Calculated properties

compound; space group; system; method; result
(101) tetragonal Ga2SnBi2 surface; No. 139; 3.7 Å thin film; PBEsol; "average distance from each atom to its closest neighbor 2.971 Å; slab thickness d between the centres of the outermost atoms 2.752 Å; minimum atomic pair distance r_min 2.928 Å"
CaNiSi2; -; (11-20) slab, roughly 8 angstroms thick, using the ordered phase's crystallographic axes, outermost calcium atoms replaced by strontium; PBEsol; "average distance from each atom to its closest neighbor 2.469 Å; vertical height h between the lowest and highest atoms 6.496 Å; substituent–host NN distance in the slab 3.148 Å"